Simulation summary

## TeSe5 (space group C2), at 3 GPa
PET-OMAD-S+D3(BJ) (machine-learned potential) results
wavenumber of the lowest-lying optical phonon at the Brillouin zone centre (negative if imaginary): 47.14 1/cm

## AgIn (space group P-6m2, no. 187), uniaxially strained by +1.5% along [11-20]
PBE results
wavenumber of the lowest-lying optical phonon at the Brillouin zone centre (negative if imaginary): 64.82 1/cm

## TaRuCoAl (space group P4mm, no. 99)
PET-OMAD-S (machine-learned potential) results
wavenumber of the lowest-lying optical phonon at the Brillouin zone centre (negative if imaginary): 147.3 1/cm

## Mo4Se5Te3 (space group Pm, no. 6), -1.5% biaxial (001) strain at constant perpendicular cell length
r²SCAN+D3(BJ)-ATM results
wavenumber of the lowest-lying optical phonon at the Brillouin zone centre (negative if imaginary): 23.70 1/cm